DFT results

TiCo (P-6m2) by LDA (VWN) -> DOS near EF (about ±0.2 eV) 1.348 states/eV per atom, avg. Fermi velocity vF 2.236 10⁵ m/s
strontium digallide (SrGa2) (P6/mmm) by SCAN -> DOS near EF (about ±0.2 eV) 0.404 states/eV per atom, avg. Fermi velocity vF 6.039 10⁵ m/s
SnTiC2 (R-3m) by DFT-LDA -> DOS near EF (about ±0.2 eV) 0.199 states/eV per atom, avg. Fermi velocity vF 5.622 10⁵ m/s
FePtNi2 (Pmm2) by optB86b-vdW -> DOS near EF (about ±0.2 eV) 0.885 states/eV per atom, spin polarisation of the electronic states near the Fermi level -59.19 %, maximum site-projected spin moment 3.021 Bohr magnetons
HfWN2 (P-6m2), sheared by +6.75% between the [0001] and [11-20] axes by DFT (PBEsol) -> DOS near EF (about ±0.2 eV) 0.173 states/eV per atom, avg. Fermi velocity vF 2.551 10⁵ m/s
Cd3PSb (Cmme), with the lattice vectors of Cd3PAs by r2SCAN meta-GGA (remark: doubtful) -> DOS near EF (about ±0.2 eV) 0.161 states/eV per atom
B2NSb (Cm) by DFT (PBEsol) -> DOS near EF (about ±0.2 eV) 0.267 states/eV per atom, avg. Fermi velocity vF 6.747 10⁵ m/s
CrReS6 (P4/m), with the lattice vectors of MoReS6 by DFT (PBEsol) (remark: doubtful) -> DOS near EF (about ±0.2 eV) 0.488 states/eV per atom
YScBN3 (I4mm) by optB86b-vdW -> DOS near EF (about ±0.2 eV) 0.041 states/eV per atom
NiAs-type MoN (P63/mmc), +1% biaxial strain in the (0001) plane by DFT (PBE) -> DOS near EF (about ±0.2 eV) 0.473 states/eV per atom, avg. Fermi velocity vF 6.818 10⁵ m/s
barium disilicide (BaSi2) (P6/mmm), under uniaxial strain of +1% in the [1-100] direction by AM05 -> DOS near EF (about ±0.2 eV) 0.595 states/eV per atom
TiMoCo4 (F-43m) by r2SCAN meta-GGA -> DOS near EF (about ±0.2 eV) 1.684 states/eV per atom